DFT results

MgCd2SSe2 (Imm2), -2.4% biaxial strain in the (001) plane / GGA-PBE / volume per atom 26.8 Å³ per atom